First-principles data

When an O atom (bonded to 3 In at 2.06 to 2.14 Å) in amorphous mixed oxide of indium, gallium and zinc in the atomic proportions 2:2:1 (quenched structure 1, no defects) is calculated with r²SCAN (remark: such values missed their lab check; a learned potential made the glass), the ¹⁷O quadrupole coupling constant (C_Q) is 5.08 MHz and the quadrupolar asymmetry parameter ηQ is 0.35.

When an O atom (bonded to 1 Ga and 2 Zn; 3.79 Å from the defect) at interstitial H (charge -1; as H on metal; nearest metals Zn at 1.6 Å, Zn at 1.8 Å, Zn at 1.9 Å, Zn at 3.3 Å and Zn at 3.4 Å) in amorphous Ga-Zn oxide (Ga:Zn = 1:5) is calculated with HSE06 on r2SCAN geometries (remark: such values missed their lab check; a learned potential made the glass; usually not the lowest form at this charge), the ¹⁷O quadrupole coupling constant (C_Q) is 5.53 MHz.

When an O atom (bonded to 1 In, 1 Ga and 1 Zn; 2.75 Å from the defect) at an O vacancy holding two H (charge 0; as two H on metals; the missing O was bonded to 4 In; nearest metals In at 1.9 Å, In at 2.4 Å, In at 2.6 Å, In at 3.5 Å and In at 3.6 Å) in amorphous In-Ga-Zn oxide (In:Ga:Zn = 2:1:1) is calculated with r²SCAN (remark: such values missed their lab check; a learned potential made the glass; includes a lasting rearrangement of the glass), the ¹⁷O quadrupole coupling constant (C_Q) is 2.48 MHz and the quadrupolar asymmetry parameter ηQ is 0.46.

When an O atom (bonded to 1 In, 1 Ga and 1 Zn; 2.42 Å from the defect) at interstitial H (charge -1; as a hydroxyl; nearest metals In at 2.4 Å, In at 2.5 Å, Ga at 2.6 Å, Zn at 2.7 Å and Zn at 2.8 Å) in amorphous mixed oxide of indium, gallium and zinc in the atomic proportions 3:1:2 is calculated with LAK on r2SCAN geometries (remark: such values missed their lab check; a learned potential made the glass; metals trap two of the electrons, and in HSE06 such forms are almost never as stable as charge +1), the ¹⁷O quadrupole coupling constant (C_Q) is 4.90 MHz.

We ran LAK on r2SCAN geometries on an O atom (bonded to 4 In at 2.15 to 2.34 Å) in amorphous-phase In2O3 (quenched structure 2, no defects) (remark: such values missed their lab check; a learned potential made the glass) and found that its ¹⁷O quadrupole coupling constant (C_Q) is 2.55 MHz.

We ran r²SCAN on an O atom (bonded to 2 In and 1 Zn; 2.38 Å from the defect) at an O vacancy holding one H (charge -1; as H on metal; the missing O was bonded to 3 In and 1 Zn; nearest metals In at 1.9 Å, In at 2.2 Å, In at 2.2 Å, In at 2.4 Å and Zn at 2.9 Å) in amorphous mixed oxide of indium, gallium and zinc in the atomic proportions 4:2:3 (remark: such values missed their lab check; a learned potential made the glass; it may ionize in a larger cell; metals trap two of the electrons, and in HSE06 such forms are almost never as stable as charge +1) and found that its ¹⁷O quadrupole coupling constant (C_Q) is 5.06 MHz and its quadrupolar asymmetry parameter ηQ is 0.69.

We ran r²SCAN on an O atom (bonded to 1 In and 2 Zn; to 1 In and 3 Zn without the defect; 3.22 Å from the defect) at interstitial H (charge -1; as a hydroxyl; nearest metals Zn at 2.4 Å, Zn at 2.4 Å, Ga at 2.7 Å, In at 3.0 Å and Zn at 3.4 Å) in reduced-density amorphous InGaZnO4 (ρ = 5.24 g cm⁻³) (remark: such values missed their lab check; a learned potential made the glass; metals trap two of the electrons, and in HSE06 such forms are almost never as stable as charge +1; includes a lasting rearrangement of the glass) and found that its ¹⁷O quadrupole coupling constant (C_Q) is 3.63 MHz and its quadrupolar asymmetry parameter ηQ is 0.09.

When an O atom (bonded to 4 In; 2.54 Å from the defect) at an O vacancy (charge +2; the missing O was bonded to 3 In and 1 Zn; nearest metals Zn at 2.1 Å, In at 2.2 Å, In at 2.3 Å, In at 2.3 Å and Ga at 3.4 Å) in amorphous mixed oxide of indium, gallium and zinc in the atomic proportions 10:1:1 is calculated with r²SCAN (remark: such values missed their lab check; a learned potential made the glass), the ¹⁷O quadrupole coupling constant (C_Q) is 3.41 MHz and the quadrupolar asymmetry parameter ηQ is 0.72.